Simulation summary

Task: estimate the r2SCAN-D4//rev-vdW-DF2 result for Mo2(O2CCF3)4 sublimation to MoC4F6O4 vapor (per 1/2 mol of Mo2(O2CCF3)4) (molecular solid, space group: P-1, formula units per primitive cell: 1) (remark: the same calculation in rev-vdW-DF2 missed its lab check on differences between like compounds).
Answer: E_sub (no ZPE or thermal corrections) 353.5 kJ mol⁻¹ and sublimation enthalpy ΔH_sub at 298 K 345.6 kJ mol⁻¹

Task: estimate the DFT-HSE06 result for substitutional zinc paired with hydrogen at an interstitial site in diamond cubic Si [Fd-3m] (spin magnetic moments of 1 and 0 μB in charge states 0 and -1, respectively) (remark: from an extrapolated curve; such barriers missed their lab check, and real ones can be far lower).
Answer: classical barrier for electron capture at charge state 0 (configuration-coordinate diagram) 0.72 eV, non-radiative electron-capture barrier by Marcus theory, starting from charge state 0 0.99 eV, ΔEb for hole capture, q = -1 (classical, from potential energy curves along the configuration coordinate) 0.06 eV and Marcus barrier for hole capture in charge state -1 0.03 eV

Q: What does rev-vdW-DF2 give for MoCl_ads + H_ads -> Mo_ads + HCl_ads on Mo3Si(110) (Si-terminated) (remark: this method puts whole depositions too far uphill)?
A: The energy of reaction with all species adsorbed separately is 1.78 eV.

Q: What does HSE06 on r2SCAN geometries give for a Zn atom (neighbours O at 1.87, 1.99 and 2.04 Å; nearest metal In at 2.66 Å; 3.06 Å from the defect) at an O vacancy holding one H (charge 0; as H on metal; the missing O was bonded to 3 Zn; nearest metals Zn at 1.6 Å, Zn at 1.7 Å, Zn at 2.8 Å, Zn at 3.1 Å and In at 3.2 Å) in amorphous In-Zn oxide (In:Zn = 1:2) (remark: a learned potential made the glass; this form is never the stable one in HSE06)?
A: The s-projected atomic spin population (PAW sphere) is 0.073 electrons, the l = 1 projected spin population in the atom's PAW augmentation sphere is 0.071 electrons and the l = 2 spin population in the atom's PAW augmentation sphere is 0.004 electrons.

Q: What does DFT-r2SCAN give for an O atom (bonded to 1 In and 2 Ga; 3.47 Å from the defect) at interstitial H (charge -1; as H on metal; nearest metals Ga at 1.8 Å, In at 2.0 Å, Zn at 2.3 Å, Ga at 2.9 Å and In at 3.2 Å) in amorphous-phase InGaZnO4 (remark: such values missed their lab check; a learned potential made the glass; usually not the lowest form at this charge; includes a lasting rearrangement of the glass)?
A: The nuclear quadrupole coupling constant C_Q of ¹⁷O is 5.67 MHz and the electric field gradient asymmetry parameter is 0.16.

Q: What does DFT-r2SCAN give for Si on Zr's site next to interstitial O in monoclinic ZrO2 [P21/c] (charge -2, on the O site with 3 Zr at 2.05 to 2.16 Å)?
A: The Bader effective charge of an individual O atom at a distance of 5.5 Å from the defect center is -1.31 e.

Q: What does DFT-HSE06 give for an N vacancy near the interface of Si3N4 on the polar faces of Al0.25Ga0.75N (3.3 Å into the Al0.25Ga0.75N from interface 2, the N face, (000-1), of Al0.25Ga0.75N against Si3N4, at a site bonded to 1 Al + 3 Ga, Fermi level at the VBM of Al0.25Ga0.75N, against N2 molecules) (remark: one site in one model; not checked against measurements)?
A: The ΔHf (q = +2) is 0.14 eV, the ΔHf (q = +1) is 0.97 eV, the ΔHf (q = 0) is 4.22 eV and the ΔHf (q = -1) is 6.77 eV.

Task: estimate the DFT-PBEsol result for w-AlN:Dy with Dy at 25% of cation sites (σ = 0, monodomain, single SQS configuration, Al36Dy12N48) (remark: not checked against measurements).
Answer: piezoelectric stress constant e33 1.95 C/m², piezoelectric stress constant e31 -0.75 C/m², piezoelectric stress constant e15 -0.41 C/m² and piezoelectric stress constant e31,f of a clamped thin film -1.68 C/m²

Task: estimate the ωB97X-D3(BJ) result for the reactant complex of the gas-phase abstraction Rh(C2H4)2(acac) + H → Rh(CH3C(O)CHC(CH2)O)(C2H4)2 + H2 (doublet; acac: acetylacetonate).
Answer: net spin population on the first reactant fragment 0.88

Task: estimate the harmonic transition-state theory on RPBE//rev-vdW-DF2 result for H abstraction from adsorbed cyclo[CCH2CH2CHCHCH2CH2CH] giving adsorbed cyclo[CCH2CH2CHCHCHCH2CH] and adsorbed H on Al-terminated θ-CuAl2(001).
Answer: log10(k1/s⁻¹), forward step, T = 200 °C 0.2, log10(k1/s⁻¹), forward step, T = 300 °C 2.4, log10(k1/s⁻¹), forward step, T = 400 °C 3.9 and log10 of the reverse reaction rate per site in s⁻¹ at unit coverages and 300 °C 4.8

Q: What does ωB97X-D3(BJ) give for gaseous Rh(CH2CHCHCH2)Cl?
A: The permanent dipole moment is 5.50 D.

Task: estimate the transition-state theory on rev-vdW-DF2//r2SCAN+rVV10 result for the reaction CF3COOH → O2CCF3* + H* on a-HfO2 (6.7 OH/nm²) (supercell area 1.19 nm², p_gas = 10 Pa) (remark: this method missed its lab check on sticking probabilities; no saddle was found; one patch of a glass that a learned potential made; other bonds change too; the product can fall back, so it assumes a further step that takes 1 s).
Answer: log10 of the net rate per site in s⁻¹ at 150 °C, for this reaction in the absence of competing ones 3.7, log10 of the net rate per site in s⁻¹ at 250 °C, for this reaction in the absence of competing ones 0.4, log10 of the net rate per site in s⁻¹ at 350 °C, for this reaction in the absence of competing ones -1.9 and log10 of the net rate per site in s⁻¹ at 450 °C, for this reaction in the absence of competing ones -3.6

Task: estimate the PBE0-D3(BJ)//ωB97X-D3(BJ) result for the gas-phase dissociative ionization e⁻ + Ru(dmbd)(CO)2 → Ru(dmbd)(CO) + CO⁺ + 2 e⁻ (dmbd: 2,3-dimethylbutadiene) (remark: not checked against measurements).
Answer: Eth (thermochemical, 0 K) 15.96 eV

Task: estimate the harmonic transition-state theory on rev-vdW-DF2 result for the cleavage of one O atom from adsorbed CH3O to form CH3* and O* on the Sc/Si termination of ScSi(010) (axes chosen so that c < a < b) (remark: this method missed its lab check on barriers).
Answer: log10(k1/s⁻¹), forward step, T = 200 °C -3.1, log10(k1/s⁻¹), forward step, T = 300 °C -0.2 and log10(k1/s⁻¹), forward step, T = 400 °C 1.9

Task: estimate the transition-state theory on rev-vdW-DF2//r2SCAN+rVV10 (no better than guessing on published processes) result for the initial uptake of bis(acetylacetonato)dicarbonylruthenium with no inhibitor on bare Ru(0001) versus AlN(0001), with NH2 on three in four of the top Al atoms and NH3 on the rest (precursor at 10 Pa) (remark: this method missed its lab check on sticking probabilities; first steps on ideal surfaces, not a film's selectivity; this approach missed its lab check on selectivity; uptake on AlN may be too high; uptake on Ru(0001) may be too high).
Answer: log10(R_Ru(0001)/R_AlN) for uptake at 150 °C 14.6, log10(R_Ru(0001)/R_AlN) for uptake at 250 °C 12.9 and log10(R_Ru(0001)/R_AlN) for uptake at 350 °C 11.8

Task: estimate the DFT-r2SCAN result for an O atom (bonded to 1 Ga and 2 Zn; 3.78 Å from the defect) at interstitial H (charge -1; as H on metal; nearest metals Ga at 1.6 Å, Zn at 2.0 Å, In at 2.7 Å, Zn at 3.0 Å and Zn at 3.3 Å) in amorphous mixed oxide of indium, gallium and zinc in the atomic proportions 4:2:3 (remark: not checked against measurements; a learned potential made the glass; usually not the lowest form at this charge; without the cell's charged background, about 0.2 eV higher per unit of positive charge; with the core hole its sign may differ).
Answer: initial-state contribution to the O 1s binding energy shift from the average over O atoms in the defect-free film -0.43 eV and O 1s BE shift (initial state only, same atom, defective minus pristine) -0.02 eV

Task: estimate the DFT-r2SCAN result for a Zn atom (bonded to 4 O; 3.27 Å from the defect) at an O vacancy holding one H (charge +1; as H on metal; the missing O was bonded to 1 In and 2 Ga; nearest metals Ga at 2.0 Å, In at 2.0 Å, Ga at 2.4 Å, Ga at 3.5 Å and Zn at 3.5 Å) in amorphous mixed oxide of indium, gallium and zinc in the atomic proportions 2:3:1 (remark: not checked against measurements; a learned potential made the glass; without the cell's charged background, about 0.2 eV higher per unit of positive charge; with the core hole its sign may differ).
Answer: initial-state contribution to the Zn 1s binding energy shift from the average over Zn atoms in the defect-free film 0.23 eV and Zn 1s BE shift (initial state only, same atom, defective minus pristine) -0.04 eV

Q: What does LAK on r2SCAN geometries give for an O atom (bonded to 1 In and 3 Zn; 2.66 Å from the defect) at an O vacancy (charge 0; the missing O was bonded to 1 In and 3 Zn; nearest metals Zn at 1.5 Å, Zn at 1.7 Å, Zn at 1.8 Å, In at 2.3 Å and Zn at 3.3 Å) in amorphous mixed oxide of indium, gallium and zinc in the atomic proportions 1:1:4 (remark: such values missed their lab check; a learned potential made the glass)?
A: The nuclear quadrupole coupling constant C_Q of ¹⁷O is -1.49 MHz.

Q: What does HSE06 (relaxed in HSE06) give for a-In-Ga-Zn-O (In:Ga:Zn = 2:1:2) containing an H_i defect (remark: a learned potential made the glass; not checked against measurements; the RPA puts such levels lower in energy; some of its traps are shallow in r2SCAN, and may ionise in a larger cell)?
A: The sample-to-sample standard deviation of the +1/-1 charge-state transition level, between the ground-state sites of each charge is 0.10 eV.

Task: estimate the r2SCAN with HSE06 band edges result for iron incorporated on the silicon sublattice in 3C-SiC [F-43m] (remark: a further charge may be stable; this method missed its lab check).
Answer: maximum stable charge state 2 e and lowest stable charge state q -1 e

Task: estimate the r2SCAN+rVV10 result for B2H6 adsorbed on methylated a-SiO2 (SiOCH model) with 2.8 Si-CH3 and 1.4 OH per nm² (surface cell area 1.45 nm²) (remark: not checked against measurements; one patch of a glass that a learned potential made; the slab may have a lower form).
Answer: non-dissociative adsorption energy (negative if bound) -0.39 eV

Task: estimate the RPBE on r2SCAN geometries result for Al at an W site in a-WN (averaged over sites) (remark: not checked against measurements; a learned potential made the glass).
Answer: substitution energy with bulk Al and bulk W as reference states -0.57 eV

Task: estimate the rev-vdW-DF2 result for interstitial H in the subsurface of Al/Ni-terminated NiAl(110) (least tightly bound of 7 adsorbed H per cell (10.0 per nm²), incorporated at its most favorable site up to 2.15 Å into the slab, with the others kept on the surface).
Answer: largest H-induced displacement of a host atom (all H atoms in the cell combined) 0.21 Å and substrate deformation energy per supercell caused by all its H atoms 0.72 eV

Task: estimate the r2SCAN-D4/SMD//B3LYP-D4 with no outer waters and a literature proton hydration energy result for the loss of H⁺ from [Al(SO4)(H2O)5]⁺ to give [Al(SO4)(OH)(H2O)4] in water (ligand, in any protonation state: sulfate) (remark: the same calculation in ωB97M-V/SMD missed its lab check; the method's mean absolute error on like measurements is 4.0 log units).
Answer: pKa value at 25 °C 1.6